Formula; Symmetry; System; observed; Method; Remark; Result
InGaAlAs3; P3m1; +3% uniaxial strain along [0001]; -; r2SCAN+D3(BJ); -; V/N 25 Å³ per atom
scheelite-type barium tungstate; I4₁/a, no. 88; +2.4% [110]/[001] shear strain; -; DFT (PBEsol); -; lowest Γ-point phonon frequency excluding acoustic modes (imaginary reported as negative) 58.21 cm^-1
ordered Ba₀.₅Sr₀.₅O; P4/mmm, no. 123; -; -; SevenNet-l3i5+D3(BJ) (machine-learned potential); -; V/N 20 Å³ per atom
Sn₃Si₅GeC₃; Cm, no. 8; -; -; PET-OMAD-S (machine-learned potential); -; lowest Γ-point phonon frequency excluding acoustic modes (imaginary reported as negative) 100.6 cm^-1
Ag₂CdZrS₄; I4̄2m, no. 121; (100) plane strained biaxially by -1%; -; mBEEF; -; "strain energy 0.770 meV atom⁻¹; mean in-plane stress σ_∥ (positive = tensile) -0.404 GPa"
SrSn₃O₄; P6̄2c, no. 190; -; -; PBEsol+D3(BJ); -; conduction-band effective mass 0.68 m_0
ordered Al₀.₅Ga₀.₅P; P4̄m2, no. 115; periodic 3/3 multilayer; -; r2SCAN meta-GGA; -; "density 3.227 g/cm³; mean distance to the closest neighbouring atom 2.366 angstrom; a-axis lattice constant 3.866 angstrom; c 16.39 angstrom; mean nearest-neighbour (NN) distance of gallium for a coordination number of 4 2.364 angstrom; mean nearest-neighbour (NN) distance of aluminum for a coordination number of 4 2.369 angstrom"
SiGe₄C; I4̄m2, no. 119; P = 3 GPa; -; HISS; doubtful; computed minimum direct band gap 0.403 eV
Cd₂GeSiAs₄; I4̄, no. 82; -; -; r2SCAN+D3(BJ); doubtful: it includes the strain energy of another functional's geometry; formation enthalpy -0.2 eV per atom
Sn₃Si₂Ge₂C₃; Cm, no. 8; -; -; HSE06 hybrid DFT; -; formation enthalpy 0.5 eV per atom
Ca₄MgZnP₂As₂; Cm, no. 8; -; -; optB88-vdW; -; V/N 24 Å³ per atom
Sn4Si3C; P3m1; -; -; PET-OMAD-S (machine-learned potential); -; bulk modulus 67 GPa
TiSi (titanium monosilicide); P4/mmm, no. 123; -; TiSi (orthorhombic, Pnma): formation enthalpy -39.2 kcal/mol; OFR2; -; formation enthalpy 0.1 eV per atom
Ba₂Y₂LiAg₃; I4mm, no. 107; -; -; r2SCAN+SOC; -; "electronic DOS in a window of about ±0.4 eV centered on the Fermi energy 0.837 states/eV per atom; BaYAg₂–BaYLi₂ mixing energy (P4/mmm endmembers as reference) -10.28 meV atom⁻¹"
YLuAgO₂; I4mm, no. 107; -; -; DFT (PBEsol); -; computed VBM–CBM gap 0.0 eV
TiRhCuGa; F4̄3m, no. 216; -; -; HSE06 hybrid DFT; without LO-TO splitting; highest optical phonon frequency at Γ 246 cm^-1
CsLiTeO₄; F4̄3m, no. 216; -; -; r2SCAN+D4; -; "lowest Γ-point phonon frequency excluding acoustic modes (imaginary reported as negative) -102.5 cm^-1; one-third of the trace of the high-frequency dielectric tensor 2.379; mean long-wavelength refractive index 1.542; optical anisotropy Δn (n_e − n_o) 0.000"
Zn₃BiI₃; Pm, no. 6; -; -; HSE12s; -; computed VBM–CBM gap 1.1 eV
Ca₃BSbO₃; P6₃/mmc, no. 194; -; -; DFT (PBEsol); doubtful; c-axis component of the lattice thermal conductivity tensor at room temperature 2.839 W/(m·K)
Cs₂AgAs; Cmcm, no. 63; -; -; r2SCAN+D4; -; formation enthalpy -0.5 eV per atom
ordered Rb₂S₀.₅Se₀.₅; P4/mmm, no. 123; +1% biaxial strain in (001), no Poisson relaxation; -; HSE06 hybrid DFT; -; lowest Γ-point phonon frequency excluding acoustic modes (imaginary reported as negative) 43.60 cm^-1
Ta₂Mo₃C₂N₃; P6̄m2, no. 187; -; -; HSE06 hybrid DFT; -; V/N 10 Å³ per atom
wurtz-stannite Cu₂HgSiS₄; -; -; -; HISS; -; V/N 19 Å³ per atom
ordered Ta₀.₅Nb₀.₅Pd₂; C2/m, no. 12; -; -; PET-MAD-S 1.6 (machine-learned potential); -; "maximum zone-centre vibrational frequency of the computational cell 235.9 cm^-1; TaPd₂–NbPd₂ mixing energy (Immm endmembers as reference) 0.391 meV atom⁻¹"
BaCa3Ge8; R32; -4.5% uniaxial strain along [0001], other dimensions held; -; r2SCAN meta-GGA; -; "mean distance to the closest neighbouring atom 2.672 angstrom; shortest Ge nearest-neighbour distance 2.453 angstrom; distance from germanium to the furthest atom in its first coordination sphere 2.477 angstrom"
Sr₂OIBr; Ima2, no. 46; -; -; r2SCANh; -; computed VBM–CBM gap 4.8 eV
Na₃TeF; Pm3̄m, no. 221; (001) plane strained biaxially by -0.8%; -; HSE12+SOC; -; "computed minimum direct band gap 3.549 eV; strain energy 0.571 meV atom⁻¹; mean in-plane stress σ_∥ (positive = tensile) -0.571 GPa"
In₃AuBi₄; I4̄2m, no. 121; -; -; vdW-DF; -; lowest Γ-point phonon frequency excluding acoustic modes (imaginary reported as negative) 16.25 cm^-1
TaNbAsSb; Pc, no. 7; -; -; PET-OMAD-S (machine-learned potential); -; V/N 19 Å³ per atom
CsCuAlF6; C2; on the lattice of CsAgAlF6; -; DFT (PBEsol); without LO-TO splitting; highest optical phonon frequency at Γ 611 cm^-1
Ba₃Mg₃SbAs₂H₃; R3, no. 146; -; -; N12; -; computed VBM–CBM gap 1.5 eV
MgAs₂O₄; C2/m, no. 12; -; -; r2SCAN meta-GGA; -; computed VBM–CBM gap 3.4 eV